According to DFT-r2SCAN, the neutral V_{W} defect (site 4 of 4) in MoW4TaN6 in No. 156 (vs. pure elements, 48 atoms/cell) has an E_form of 0.63 eV.

At the r2SCAN+SOC level, the neutral V_{Y} defect (next to 3 S and 3 Se) in Y8CSe3S4 in No. 166 (vs. pure elements, 32 atoms/cell) (remark: doubtful: it includes the strain energy of another functional's geometry) shows an E_form of 1.15 eV.

According to MACE-MPA-0 (machine-learned potential), a neutral P-on-B antisite in Ca3BPO3 in P63/mmc (48-atom cell, from the pure elements) has an E_form of 1.90 eV.

According to PET-OMat-S (machine-learned potential), a neutral Pd interstitial in SrPd3Au2 in P6/mmm (36-atom cell, from the pure elements) has an E_form of 0.57 eV.

According to PET-OMat-S (machine-learned potential), the neutral V_{N} defect (next to 2 Ga, 1 Mg and 1 Sn) in SnGaMgN3 in No. 9 (vs. pure elements, 36 atoms/cell) has an E_form of 1.92 eV.

According to DFT-HSE06, the neutral V_{S} defect in Y2CS in No. 166 (vs. pure elements, 28 atoms/cell) (remark: doubtful: it includes the strain energy of another functional's geometry) has an E_form of 4.80 eV.

At the rev-vdW-DF2 level, the neutral La_{i} defect in LaTiO3 (lanthanum titanium trioxide) in No. 2 (vs. pure elements, 30 atoms/cell) (remark: doubtful: it includes the strain energy of another functional's geometry) shows an E_form of 1.04 eV.

According to DFT-PBEsol, the neutral V_{O} defect in Gd2CaO4 in No. 227 (vs. pure elements, 28 atoms/cell) has an E_form of 6.47 eV.

At the PET-OMat-S (machine-learned potential) level, the neutral V_{In} defect (next to 4 P) in Ga4In2P5Sb in No. 8 (vs. pure elements, 36 atoms/cell) shows an E_form of 3.39 eV.

According to SevenNet-0+D3(BJ) (machine-learned potential), the neutral Sn_{Hf} defect (site 2 of 2) in SnTiHf2S8 in No. 156 (vs. pure elements, 36 atoms/cell) has an E_form of 3.49 eV.

According to PET-OMat-S (machine-learned potential), the neutral V_{K} defect in trigonal potassium hexahydridosilicate (vs. pure elements, 54 atoms/cell) has an E_form of 1.60 eV.

At the DFT-PBEsol level, the neutral V_{Si} defect (site 2 of 2) in LuSi2TaO8 in No. 119 (vs. pure elements, 36 atoms/cell) shows an E_form of 11.35 eV.

According to DFT-PBEsol, the neutral O_{i} defect in BeO (beryllium monoxide) in No. 176 (Be-rich limit, 36-atom supercell) has an E_form of 7.67 eV.

According to DFT-PBEsol, the neutral V_{Sc} defect in Ir9HfSc2 in No. 123 (vs. pure elements, 24 atoms/cell) has an E_form of 5.05 eV.

At the LDA+SOC level, a neutral Mg-on-Al antisite (site 2 of 4) in Mg3LaAl8 in P3 (36-atom cell, from the pure elements) (remark: doubtful: it includes the strain energy of another functional's geometry) shows an E_form of 0.32 eV.

According to OFR2, a neutral Hg vacancy (site 3 of 4) in Mg2Hg4Se3Te3 in P1 (36-atom cell, from the pure elements) (remark: doubtful: it includes the strain energy of another functional's geometry) has an E_form of 1.87 eV.

According to DFT-PBEsol, the neutral As_{Sb} defect in a sheet of SbAsO3 (vs. pure elements, 30 atoms/cell) has an E_form of 0.34 eV.

According to r2SCAN+rVV10, the neutral V_{Sr} defect (next to 4 Rh and 4 Si) in ordered SrRhGe0.5Si0.5 in No. 99 (vs. pure elements, 24 atoms/cell) has an E_form of 2.76 eV.

According to DFT-HSE06, the neutral V_{O} defect (3-fold site) in IrLi2Na2O4 in No. 12 (vs. pure elements, 27 atoms/cell) (remark: doubtful: it includes the strain energy of another functional's geometry) has an E_form of 3.07 eV.

According to DFT-PBEsol, the neutral Cu_{La} defect in Al4CuIr3La2 in No. 21 (vs. pure elements, 30 atoms/cell) has an E_form of 3.37 eV.

At the DFT-r2SCAN level, the neutral V_{Ca} defect in Sn2Ca6O in No. 164 (vs. pure elements, 27 atoms/cell) shows an E_form of 1.44 eV.

At the r2SCAN+SOC level, a neutral B interstitial in HfTiN2 in R3m (28-atom cell, from the pure elements) (remark: doubtful: it includes the strain energy of another functional's geometry) shows an E_form of 1.69 eV.

According to BEEF-vdW, a neutral Ga-on-P antisite (site 1 of 4) in GaAl5P4As2 in P3m1 (36-atom cell, from the pure elements) (remark: doubtful: it includes the strain energy of another functional's geometry) has an E_form of 3.66 eV.

At the TM level, a neutral Al-on-Mn antisite in ScMn4Al8 in I4/mmm (26-atom cell, from the pure elements) (remark: doubtful: it includes the strain energy of another functional's geometry) shows an E_form of 0.38 eV.